{"compound": "oxidative addition [Rh(Me-amd)(CO)2] + CH4 → [RhH(Me-amd)(CH3)(CO)2] in the gas phase", "system": "Me-amd: N,N'-dimethylacetamidinate", "method": "ωB97X-D3(BJ)", "Hirshfeld atomic charge on rhodium in reactant 1 [e]": 0.22, "R_C–H (reacting bond in reactant 2) [Å]": 1.10, "second-reactant Mayer bond order for the C–H bond that undergoes reaction": 1.00, "Hirshfeld charge on C in the second reactant [e]": -0.17}
{"compound": "oxidative addition reaction RhCl(CO)2 + H2S → RhH(SH)Cl(CO)2 in the gas phase", "method": "ωB97X-D3(BJ)", "Hirshfeld atomic charge on rhodium in reactant 1 [e]": 0.27, "R_S–H (reacting bond in reactant 2) [Å]": 1.34, "second-reactant Mayer bond order for the S–H bond that undergoes reaction": 0.99, "Hirshfeld charge on S in the second reactant [e]": -0.13}
{"compound": "gas-phase oxidative addition Rh(EtCp) + GeH4 → RhH(EtCp)(GeH3)", "method": "ωB97X-D3(BJ)", "Hirshfeld atomic charge on rhodium in reactant 1 [e]": 0.23, "R_Ge–H (reacting bond in reactant 2) [Å]": 1.53, "second-reactant Mayer bond order for the Ge–H bond that undergoes reaction": 0.96, "Hirshfeld charge on Ge in the second reactant [e]": 0.24}
{"compound": "the gas-phase oxidative addition RhCl3 + HF → RhHCl3F", "method": "ωB97X-D3(BJ)", "remark": "a ground state's spin is unsure", "Hirshfeld atomic charge on rhodium in reactant 1 [e]": 0.47}